Simulation summary

Task: estimate the PET-OMat-S (machine-learned potential) result for ScGa3In2N6 (Pm, No. 6).
Answer: volume 11.4 Å³ per atom

Q: What does Stillinger-Weber (force field) give for CdHg4S5 (I-4m2)?
A: The volume is 25.1 Å³ per atom.

Task: estimate the SevenNet-l3i5 (machine-learned potential) result for K2Mg2SbAs (Imma, No. 74).
Answer: volume 30.5 Å³ per atom

Task: estimate the GGA-PBE result for Na3LiTa2Nb2O12 (Cm, No. 8).
Answer: volume 16.4 Å³ per atom

Q: What does MACE-MPA-0 (machine-learned potential) give for HfZrO4 (P21)?
A: The volume is 12.0 Å³ per atom.

Q: What does Stillinger-Weber (force field) give for ordered Cd0.25Hg0.75Te (P-43m, No. 215)?
A: The volume is 33.8 Å³ per atom.

Task: estimate the GGA-PBEsol result for NiPt (P-6m2, No. 187).
Answer: volume 13.1 Å³ per atom

Q: What does DFT-LDA give for YSc3In2P6 (C2/m, No. 12)?
A: The volume is 19.4 Å³ per atom.

Task: estimate the vdW-DF-cx result for ordered NiAl0.5In2.5 (P2/m, No. 10).
Answer: volume 19.7 Å³ per atom

Q: What does MACE-MPA-0 (machine-learned potential) give for Ca8Bi4SO (Cmmm, No. 65)?
A: The volume is 29.7 Å³ per atom.

Q: What does GGA-PBE give for ZrTaSiGe (Pmmm, No. 47)?
A: The volume is 17.6 Å³ per atom.

Task: estimate the SevenNet-l3i5 (machine-learned potential) result for beta-NaFeO2-type magnesium silicon nitride.
Answer: volume 10.9 Å³ per atom